Simulation summary

r2SCAN+rVV10 gives K2HBr in No. 62 a minimum potassium–hydrogen bond distance d_min of 2.69 angstrom and a minimum potassium–bromine bond distance d_min of 3.28 angstrom.